Calculated properties

At the r2SCAN meta-GGA level, K4SnO4 (P-1) shows an enthalpy of formation of -1.7 eV per atom.

According to r2SCAN+rVV10, HfTe3 (P21/m) has an enthalpy of formation of -0.7 eV per atom.

At the r2SCAN meta-GGA level, TeO2 (P21/c) (carriers: electrons, per-atom: 0.05) shows a r2SCAN superconducting transition temperature at a doping of 0.05 electrons per atom of 12.3 K, a superconducting critical temperature T_c at an electron doping of 0.05 per atom (anisotropic theory, r2SCAN) of 12.6 K, a r2SCAN electron-phonon coupling constant λ at a doping of 0.05 electrons per atom of 1.40 and an Allen-Dynes logarithmic average frequency ω_ln for n-type doping of 0.05 carriers per atom, calculated with r2SCAN of 9.3 meV.

According to a learned potential, harmonic, on a structure that the potential relaxed and DFT didn't, BaInO (P4/nmm) has a minimum optical mode frequency at Γ from a machine-learning force field (MLFF, imaginary modes negative) of 31 cm-1, a highest zone-centre mode wavenumber from an ML force field neglecting LO/TO splitting of 379 cm-1, a lowest cell-doubling zone-boundary phonon frequency (MLIP, imaginary modes shown as negative) of -4 cm-1 and a maximum phonon frequency (machine-learning potential) of 405 cm-1.

At the Meep, on r2SCAN level, ScTaN2 (P63/mmc) shows an extinction ratio of the wire-grid polariser at a wavelength of 248 nm of 32.4 dB and a transmittance of the wire-grid polariser at a wavelength of 248 nm of 43 %.

According to r2SCAN+U, VWO5 (Pmn21) (remark: the magnetic order is undecided) has a magnetization M of 0.1 μB/atom.

According to DFT (PBEsol), MgZr2N3 (C2/c) has an enthalpy of formation of -1.7 eV per atom.

According to r2SCAN meta-GGA, a (12-32)-oriented surface of Ag3Mg2In3S8 (R-3m) has a surface energy σ of 0.5 J/m2.

According to r2SCAN meta-GGA, Co4Sn3Sb6S3 (R-3) (temperature: 300) has a lattice thermal conductivity along the c axis at 300 K (BTE, r2SCAN) of 1.96 W/(m K).

At the HSE06 hybrid DFT level, ordered Ga0.25Al0.75N (Pmn21) (temperature: 300) shows a component of the lattice thermal conductivity tensor along c at 300 K (DFT-HSE06, BTE) of 127.09 W/(m K).

According to r2SCAN meta-GGA, Rh6Sn5Bi (P-6) has a shear elastic modulus of 59 GPa and a Young's modulus of 155 GPa.

When Al2S3 (P61) is measured, the formation enthalpy is -724 kJ/mol (single crystal, 298 K). According to r2SCAN meta-GGA, Al2S3 (Pnma) has an enthalpy of formation of -1.3 eV per atom.

According to r2SCAN+U, TiVO3 (R3c) has an enthalpy of formation of -2.9 eV per atom.

At the Boltzmann equation in PET-MAD, on a structure that the potential relaxed and DFT didn't level, SrHfGeO5 (C2/c) (temperature: 300) shows a wave-like tunneling fraction of κ_L at 300 K from the Boltzmann transport equation with a machine learning potential of 13.39 %, a four-phonon scattering fraction for heat-carrying phonons at 300 K (BTE, MLIP) of 7.6 %, a cutoff MFP giving half of the total lattice thermal conductivity at 300 K by the BTE with a machine-learned force field of 10.8 nm, a κ_L along a at 300 K (MLIP, BTE) of 2.79 W/(m K), a MLIP-BTE κ_l ∥ b at 300 K of 2.97 W/(m K) and a c-axis lattice thermal conductivity at 300 K from the Boltzmann transport equation with a machine-learned potential of 2.12 W/(m K).

According to r2SCAN meta-GGA, AcVO4 (Pnma) has a ρ of 6.61 g/cc, an energy relative to the most stable decomposition products of 45 meV atom⁻¹ and a cohesive energy of 6.52 eV per atom.

At the r2SCAN meta-GGA level, a (11-20)-oriented surface of Dy3NiAl3Ge2 (P-62m) (no spin) shows a surface energy σ of 1.3 J/m2.